Computed values

With DFT (r2SCAN), we obtain for RbCoH3 [P63/mmc, no. 194] a Co quadrupolar coupling magnitude of 7.50 MHz and a maximum cobalt nuclear quadrupole resonance (NQR) frequency of 1.61 MHz.
With DFT (r2SCAN), we obtain for CaLa2Y [R-3m, no. 166] a La quadrupolar coupling magnitude of 10.9 MHz, a maximum lanthanum nuclear quadrupole resonance (NQR) frequency of 2.34 MHz, an EFG tensor eigenvalue V_zz for Y of 2.36 ×10²¹ V/m² and an Y-site field-gradient asymmetry parameter of 0.02.
With DFT (r2SCAN), we obtain for Cs3NaIrO4 [C2/c, no. 15] an Ir quadrupolar coupling magnitude of 1060 MHz and a maximum iridium nuclear quadrupole resonance (NQR) frequency of 530 MHz.
With DFT (r2SCAN), we obtain for CoAuAl2 [P4/mmm] an Au quadrupolar coupling magnitude of 159 MHz and a maximum gold nuclear quadrupole resonance (NQR) frequency of 79.7 MHz.
With DFT (r2SCAN), we obtain for Sc2HfPt9 [P4/mmm, no. 123] a Hf quadrupolar coupling magnitude of 115 MHz and a maximum hafnium nuclear quadrupole resonance (NQR) frequency of 24.7 MHz.
With DFT (r2SCAN), we obtain for SrAu2Zn4 [P42/mnm, no. 136] an Au quadrupolar coupling magnitude of 416 MHz and a maximum gold nuclear quadrupole resonance (NQR) frequency of 208 MHz.
Calculations on BaMg4Au [Pmma, no. 51] with DFT (r2SCAN) yield an Au quadrupolar coupling magnitude of 97.8 MHz and a maximum gold nuclear quadrupole resonance (NQR) frequency of 50.3 MHz.
With r2SCAN+rVV10, we obtain for EuHgSnS4 [Ama2, no. 40] a Hg quadrupolar coupling magnitude of 266 MHz and a maximum mercury nuclear quadrupole resonance (NQR) frequency of 143 MHz.
With DFT (r2SCAN), we obtain for CaLaIrCu [Amm2, no. 38] a La quadrupolar coupling magnitude of 4.97 MHz, a maximum lanthanum nuclear quadrupole resonance (NQR) frequency of 0.955 MHz, an EFG tensor eigenvalue V_zz for Ir of -32.3 ×10²¹ V/m², an Ir-site field-gradient asymmetry parameter of 0.03, an Ir quadrupolar coupling magnitude of 637 MHz and a maximum iridium nuclear quadrupole resonance (NQR) frequency of 319 MHz.
With DFT (r2SCAN), we obtain for La4RhAgAu2 [R-3m, no. 166] an Au quadrupolar coupling magnitude of 58.3 MHz and a maximum gold nuclear quadrupole resonance (NQR) frequency of 29.2 MHz.